Calculated properties

| crystal | symmetry | system | functional | result |
|---|---|---|---|---|
| ZnSb2 | I4122, #98 | in the CdSb2 lattice | optB88-vdW | electronic density of states near the Fermi level (within about 0.2 eV) 0.264 states/eV per atom |
| LiZrSe2 | P-3m1, #164 | uniaxial strain ∥ [0001]: +1.5%, transverse dimensions constant | WC | electronic density of states near the Fermi level (within about 0.2 eV) 0.420 states/eV per atom; mean Fermi speed 5.020 10⁵ m/s |
| SrMoF6 | I4/m, #87 | -1% uniaxial strain parallel to [110] | DFT-PBEsol | electronic density of states near the Fermi level (within about 0.2 eV) 0.962 states/eV per atom; spin polarization near E_F 100 %; largest on-site spin moment 1.231 Bohr magnetons |
| YZn2Al | Amm2, #38 | - | SOGGA | electronic density of states near the Fermi level (within about 0.2 eV) 0.354 states/eV per atom |
| SrPdZnGa | R3m, #160 | - | r²SCAN+rVV10 | electronic density of states near the Fermi level (within about 0.2 eV) 0.456 states/eV per atom; mean Fermi speed 5.349 10⁵ m/s |
| Sc3Pd2Ni | P4/mmm, #123 | -2% uniaxial strain parallel to [110] | DFT-HSE06 | electronic density of states near the Fermi level (within about 0.2 eV) 0.488 states/eV per atom; uniaxial normal stress (compression negative) -2.633 GPa |
| TaNi2Si2 | I4/mmm, #139 | - | DFT (LDA) | electronic density of states near the Fermi level (within about 0.2 eV) 0.490 states/eV per atom |
| BaMgHg2Al2 | P-3m1, #164 | in the BaMgAu2Al2 lattice | DFT-HSE06 | electronic density of states near the Fermi level (within about 0.2 eV) 0.358 states/eV per atom |